PBEsol on rescaled r2SCAN geometries run on Ta2AlC (P63/mmc), Cl migration by the interstitial mechanism (remark: not checked against measurements) finished: migration barrier for diffusion within the (001) plane (without zero-point energy) = 2.17 eV, migration barrier for diffusion within the (001) plane (with zero-point energy from r2SCAN) = 2.15 eV